Calculated properties

Compound  Symmetry  Functional  Computed minimum direct gap minus fundamental gap from GLLB-SC [eV]
CsPO2S  P-1  GLLB-SC  0.00